Ca2MgPt7P3 in I-4m2
functional: DFT (r2SCAN)
volumetric mass density: 11.88 g/cm3
decomposition energy ΔE_d (compound minus competing phases): -65 meV per atom
atomization energy per atom: 5.32 eV/atom
N(E_F): 0.27 per eV per atom